Simulation summary

compound; case; method; remark; result
HfO₂ in the tetragonal P42/nmc phase with 25% germanium substitution on the cation sublattice; zero external stress, random alloy modelled by one Hf₂₄Ge₈O₆₄ SQS; r2SCAN+rVV10; "this method missed its lab check; the monoclinic phase is strongly distorted; the tetragonal cell is distorted, and is tetragonal only on average"; E − E_mono 3.2 meV per formula unit
reaction cyclo[CCCHCHCH]* → CCHCHCHC* on Mo(110) precovered with 10.7 O per nm²; slab area 1.12 × 10⁻¹⁴ cm² per cell; harmonic transition-state theory on r2SCAN+rVV10//rev-vdW-DF2; "the same calculation in rev-vdW-DF2 missed its lab check on clean surfaces' barriers; the layer rearranges into a higher form than its reference, and a lower one may exist; the layer has a lower arrangement that the search missed; the barrier may be far too high, as the path may not begin at the reactant's lowest pose"; lg(k_rev/s⁻¹) at 300 °C 0.4
α-Al₂O₃; S substitutional on O, neutral charge state; HSE06; -; "on-site force constant of S along the softest direction 13.0 eV/Å²; S self-force constant in the principal direction of intermediate stiffness 29.6 eV/Å²; on-site force constant of S along the stiffest direction 40.4 eV/Å²"
a shorted capacitor of polar (Pca21) Hf0.5Zr0.5O2 (001) between W(110) electrodes; 8 cation planes thick, ordered alloy, bcc W strained to fit the film, abrupt single-domain model, polarization counted from cubic fluorite, polarized from bottom to top, with one O moved from the film's outermost layer into the electrode at the top interface, one per 79 Å², neutral cell; r2SCAN+rVV10; not checked against measurements; "electron donation from the defect to the bottom electrode (BE) atoms by Bader partitioning -0.03; Bader electron transfer from the defect to the top electrode atoms -0.39; Bader charge of the moved O -1.18 e; depth of the moved O past the electrode's first metal plane 1.18 Å"
Zn-Zr co-doped wurtzite GaN with 16.7% Zn and 16.7% Zr on the cation sites; zero external stress, random alloy modelled by one Ga₃₂Zn₈Zr₈N₄₈ SQS; r2SCAN+rVV10; -; "mean Born effective charge of gallium at right angles to the c axis 2.72 e; mean Born effective charge of gallium parallel to the c axis 2.83 e; mean Born effective charge of zinc at right angles to the c axis 1.92 e; mean Born effective charge of zinc parallel to the c axis 2.04 e; mean Born effective charge of zirconium at right angles to the c axis 3.92 e; mean Born effective charge of zirconium parallel to the c axis 4.38 e"
methylated amorphous SiO2 (a model of SiOCH), with 2.8 Si-CH3 and 1.4 OH per nm²; "reaction [C4H10O3P]* + Ru(PhEt)(Et-chd) → [C4H10O3P]Ru(PhEt)* + Et-chd (Ru(PhEt)(Et-chd) = (1-ethyl-1,4-cyclohexadiene)(ethylbenzene)ruthenium) at a full inhibitor layer of butylphosphonic acid (bound by BuPO3H2 + OH* → PC4H10O3* + H2O; 0.7 per nm²), 1.45 nm² cell"; optB88-vdW//r2SCAN+rVV10; "not checked against measurements; from a constrained structure, not a true saddle; one patch of a glass that a learned potential made; the constraint may raise the top; the products lie above the transition state; the slab may have a lower form"; apparent activation energy relative to the separated reactants 1.62 eV
gaseous B(tBu)3; -; PBE0-D3(BJ); -; "magnitude of the dipole moment 0.10 D; E_HOMO -7.46 eV; calculated H-L gap 6.83 eV; zero-point vibrational correction 974.7 kJ/mol; absolute entropy at 298 K (standard state) 522 J/(mol K); calculated harmonic wavenumber of the strongest IR absorption band 3035 cm⁻¹"
bare monoclinic WO3(001); ordered monolayer of the phosphonic acid C6H7O3P (R-PO(OH)2 → RPO3H* + H*, R = phenyl, H* on a surface anion), 1.84 molecules per nm², 1 per cell; rev-vdW-DF2; "this kind of calculation missed its lab check; protons moved, so the layer isn't quite the equation's product"; height of the monolayer's topmost atom above that of the uncoated surface, excluding hydrogen atoms 3.4 Å